First-principles data

GGA-PBE predicts that lithium indium telluride (space group P-4m2, #115) has a formation energy per atom of -0.63 eV per atom.
PBE+D3(BJ) gives ordered GaSe0.625S0.375 (space group P3m1, #156) a formation energy per atom of -0.62 eV per atom.
GGA-PBE gives intermetallic IrCuAl2 (space group P4/mmm, #123) a formation energy per atom of -0.57 eV per atom.
MACE-MPA-0 (machine-learned potential) gives BaSrZrNbO6 (space group F-43m) a formation energy per atom of -3.12 eV per atom.